Simulation summary

## amorphous InGaZnO4 of low density (5.24 g/cm³), O atom (neighbours Ga at 1.75 Å (which has 3 O), Zn at 1.98 Å (5 O), Zn at 2.01 Å (4 O); 3.06 Å from the defect) at an O vacancy (charge +2; the missing O was bonded to 2 Ga and 1 Zn; nearest metals Ga at 2.3 Å, Ga at 2.8 Å, Zn at 3.4 Å and In at 4.0 Å), 1 eV broadening, energy scale calibrated to ZnO's measured peak
r²SCAN with half a core hole results
remark: not checked against measurements; a learned potential made the glass
O K-edge XANES peak height (absolute cross section, peak 1 of 4): 0.53 Mb
X-ray absorption cross-section σ at the 2nd of 4 O K-edge peaks: 0.89 Mb
oxygen K-edge X-ray absorption cross section at peak 3 of 4: 0.79 Mb
peak absorption cross section σ_peak at the oxygen K edge (4th peak out of 4): 1.01 Mb

## amorphous 2:3:1 indium-gallium-zinc oxide, O atom (neighbours Ga at 2.01 Å (which has 5 O), In at 2.04 Å (5 O), Ga at 2.08 Å (5 O), Ga at 2.18 Å (5 O)), no defects, quench #1, broadening = 1 eV, energy calibrated to expt. ZnO peak
r²SCAN with a full core hole results
remark: not checked against measurements; a learned potential made the glass
O K-edge XANES peak height (absolute cross section, peak 1 of 3): 1.27 Mb
X-ray absorption cross-section σ at the 2nd of 3 O K-edge peaks: 0.68 Mb
oxygen K-edge X-ray absorption cross section at peak 3 of 3: 0.54 Mb

## amorphous In-Zn oxide (In:Zn = 2:1), O atom (of a hydroxyl; neighbours Zn at 2.00 Å (which has 4 O), In at 2.18 Å (6 O), In at 2.26 Å (6 O); H at 1.011 Å; 1.01 Å from the defect) at interstitial H (charge +1; as a hydroxyl; nearest metals Zn at 2.3 Å, In at 2.6 Å, In at 2.7 Å, In at 2.8 Å and In at 2.8 Å), 1 eV broadening, energy scale calibrated to ZnO's measured peak
r²SCAN with half a core hole results
remark: not checked against measurements; a learned potential made the glass
O K-edge XANES peak height (absolute cross section, peak 1 of 2): 0.86 Mb
X-ray absorption cross-section σ at the 2nd of 2 O K-edge peaks: 1.61 Mb

## amorphous In-Ga mixed oxide with a molar In-to-Ga ratio of 1:5, O atom (neighbours Ga at 1.86 Å (which has 4 O), Ga at 1.86 Å (4 O), In at 2.13 Å (5 O)), no defects, quench #3, broadening = 1 eV, energy calibrated to expt. ZnO peak
r²SCAN with a full core hole results
remark: not checked against measurements; a learned potential made the glass
O K-edge XANES peak height (absolute cross section, peak 1 of 2): 1.15 Mb
X-ray absorption cross-section σ at the 2nd of 2 O K-edge peaks: 0.58 Mb

## amorphous In-Ga mixed oxide with a molar In-to-Ga ratio of 2:1, O atom (neighbours Ga at 1.83 Å (which has 4 O), Ga at 1.88 Å (4 O), In at 2.45 Å (7 O), In at 2.62 Å (6 O)), no defects, quench #1, broadening = 1 eV, energy calibrated to expt. ZnO peak
LAK with a full core hole on r²SCAN geometries results
remark: not checked against measurements; a learned potential made the glass
O K-edge XANES peak height (absolute cross section, peak 1 of 4): 1.20 Mb
X-ray absorption cross-section σ at the 2nd of 4 O K-edge peaks: 0.91 Mb
oxygen K-edge X-ray absorption cross section at peak 3 of 4: 0.44 Mb
peak absorption cross section σ_peak at the oxygen K edge (4th peak out of 4): 0.37 Mb